Computed values

When orthorhombic Ga4S4SeTe (space group Imm2) is calculated with LAK, the hole effective mass (harmonic mean over directions) is 2.246 m₀. When rhombohedral Al2La2Te (space group R-3m) is calculated with mBEEF, the calculated band-gap energy is 0.00 eV. When tetragonal BeSb4Si2Zn (space group I-4) is calculated with DFT-PBEsol, the formation energy is 0.08 eV/atom. We ran DFT (r2SCAN) on tetragonal CdCuGa2La (space group I-4m2) and found that its ρ(300 K) is 15.6 uOhm cm. We ran hybrid DFT (HSE06) on tetragonal AuTi3 (space group P4/mmm) and found that its calculated band-gap energy is 0.00 eV. When AuTi3 (A15, Pm-3n) is measured, the band gap is 0 eV (a metal, no gap). When orthorhombic ordered Si0.5Ge0.125Sn0.375 (space group Cmm2) is calculated with GFN1-xTB (tight binding) (remark: doubtful: this method may have relaxed the cell to another structure than the given one), the volume per atom is 24.7 Å³ per atom. When ScV3O6 (space group R3) is calculated with DFT-PBEsol (remark: without LO-TO splitting), the highest optical phonon frequency at Γ is 568 1/cm. When tetragonal Sc3Sn2Zr (space group P-4m2) is calculated with DFT-PBEsol, the DOS within ~0.2 eV of EF is 0.785 states/eV per atom, the Hill shear modulus is 35.86 GPa, the VRH Young's modulus is 93.41 GPa, the elastic stiffness coefficient c11 is 107.8 GPa, the elastic stiffness coefficient c12 is 70.86 GPa and the elastic stiffness coefficient c13 is 45.37 GPa. When cubic HfWZn4 (space group F-43m) is calculated with DFT (LDA), the DOS within ~0.2 eV of EF is 0.428 states/eV per atom. When trigonal PtS4Sn (space group P-3m1) is calculated with SevenNet-0+D3(BJ) (machine-learned potential), the minimum optical phonon frequency ω_min at the Γ point (imaginary modes negative) is 30.61 1/cm. When tetragonal HgNa2Se4Si (space group I-42m) is calculated with DFT-PBEsol, the hole effective mass (harmonic mean over directions) is 0.814 m₀, the Hill shear modulus is 12.07 GPa, the VRH Young's modulus is 31.81 GPa, the elastic stiffness coefficient c11 is 38.84 GPa and the elastic stiffness coefficient c12 is 25.63 GPa. When tetragonal BCu2InTe4 (space group I-4) is calculated with GW (G₀W₀@r2SCAN), the calculated band-gap energy is 1.44 eV.